Within r²SCAN, cubic silicon (space group Fd-3m, #227) (in compression along [110], other stresses relaxed) is found to have a Young's modulus (at small strain) of 175 GPa.

Within r²SCAN, rhombohedral lithium niobate (space group R3c, #161) (LiNbO3-type structure, in compression along [10-10], other stresses relaxed) is found to have a Young's modulus (at small strain) of 176 GPa.

rhombohedral lithium tantalate (space group R3c, #161) (LiNbO3-type structure, in tension along [10-1-1], other stresses relaxed) was studied in r²SCAN, where its Young's modulus (at small strain) equals 254 GPa.

Within r²SCAN, cubic aluminum arsenide (space group F-43m, #216) (in tension along [111], other stresses relaxed) is found to have a Young's modulus (at small strain) of 140 GPa.

Within r²SCAN, hexagonal tantalum nitride (space group P-6m2, #187) (WC-type structure, in tension along [2-1-10], other stresses relaxed) is found to have a Young's modulus (at small strain) of 595 GPa.

cubic cadmium telluride (space group F-43m, #216) (in tension along [111], other stresses relaxed) was studied in r²SCAN, where its Young's modulus (at small strain) equals 52 GPa.

Within r²SCAN, NbN (space group Fm-3m) (in tension along [100], other stresses relaxed) (remark: in r2SCAN the structure is unstable, or nearly so, even before it's strained) is found to have a Young's modulus (at small strain) of 649 GPa.

Within r²SCAN, Si3N4 (space group P63/m) (β-Si3N4-type structure, in compression along [2-1-10], other stresses relaxed) is found to have a Young's modulus (at small strain) of 345 GPa.

hexagonal ruthenium (space group P63/mmc, #194) (in tension along [2-1-10], other stresses relaxed) was studied in r²SCAN, where its Young's modulus (at small strain) equals 512 GPa.

Within r²SCAN, cubic gallium arsenide (space group F-43m, #216) (in tension along [110], other stresses relaxed) is found to have a Young's modulus (at small strain) of 121 GPa.

Within r²SCAN, cubic tungsten (space group Im-3m, #229) (in tension along [211], other stresses relaxed) is found to have a Young's modulus (at small strain) of 419 GPa.

Within r²SCAN, cubic boron nitride (space group F-43m, #216) (in tension along [100], other stresses relaxed) is found to have a Young's modulus (at small strain) of 763 GPa.